Calculated properties

A neutral barium-on-mercury antisite defect (Ba$_{Hg}$) in SnHgSrBa (#216) (32-atom supercell) was studied in r²SCAN, where its mean outward shift of the defect site's first shell of neighbours equals 0.226 Å and its largest shift of a host atom equals 0.250 Å.

Within GGA-PBEsol, Al$_{3}$YC$_{3}$ (#194) is found to have a computed gap between filled and empty levels of 0.000 eV.

Within GGA-PBEsol, a neutral barium vacancy (V$_{Ba}$) in Mg$_{4}$SrBa (#216) (24-atom supercell) is found to have a density of states within about 0.4 eV of the Fermi level of 0.834 states/eV per atom.

Within r²SCAN, the (100) surface of Ag3Cu (P4/nmm) (8.5 Å film) is found to have a mean distance to the nearest neighbour of 2.676 Å, a distance between the film's outermost nuclei of 7.171 Å and a shortest distance between two atoms of 2.403 Å.